Q: What does rev-vdW-DF2 give for the band of the Si-O stretch of OH bonded to Si (mixed with the bend of OH bonded to Si; motion of the slab's own bonds; the lower in wavenumber of 2 such; 2 modes per cell) at the reacting site before the step O-H* + Ir(MeCp)(chd) → O-Ir(chd)* + MeCpH (chd = 1,3-cyclohexadiene) on α-cristobalite SiO2(101) with 4.9 single silanols per nm² (1.6 nm² cell) (remark: not checked against measurements)?
A: The surface-normal component of the infrared intensity per cell is 200 km/mol.